1. Si(001)-(2×1):Br, neutral S atom on Si's site, 2.36 nm² surface cell: r2SCAN+rVV10 (remark: this method missed its lab check; the dopant has lost some of that site's bonds) segregation energy from layer 9 to layer 2, negative if favorable -0.26 eV
2. clean Si(001)-2×1 with +3.0% in-plane biaxial strain, neutral Bi atom on Si's site, 2.51 nm² surface cell: rev-vdW-DF2//r2SCAN+rVV10 (remark: r2SCAN+rVV10 missed its lab check; a bare dimer is flat rather than buckled in some state; on this stretched face a flat dimer may be lower; the reference has a trapped carrier, so it depends on that one's depth) segregation energy from layer 9 to layer 2, negative if favorable -0.65 eV, energy of the atom in the third layer between the dimer rows relative to the ninth layer -0.49 eV, energy change on moving the atom from the ninth to the fourth layer, between dimer rows -0.43 eV, sixth-layer segregation energy, referenced to the ninth layer, negative if favourable -0.12 eV